Computed values

When beta-MgSO4 is calculated with diffusion Monte Carlo on cohesion (with LDA's fixed nodes, against r2SCAN), the DMC correction to E_coh is -0.08 eV atom⁻¹.